When the reaction O-H* + HfCp(OMe)3 → O-Hf(OMe)3* + CpH (HfCp(OMe)3 = (cyclopentadienyl)trimethoxohafnium) at a full inhibitor layer of butanethiol (bound by BuSH + OH* → C4H9S* + H2O; 3.3 per nm²), less one molecule per cell, on amorphous HfO$_{2}$ film surface with an areal OH density of 6.7/nm² (1.19 nm² surface unit cell, gas-phase pressure of 10 Pa) is calculated with transition-state theory on r²SCAN+rVV10 (remark: not checked against measurements; one patch of a glass that a learned potential made; with estimated vibrations), the log10 of the net rate per site in s⁻¹, ignoring competing reactions (150 °C) is -6.1, the log10 of the net rate per site in s⁻¹, ignoring competing reactions (250 °C) is -5.7 and the log10 of the net rate per site in s⁻¹, ignoring competing reactions (350 °C) is -5.9.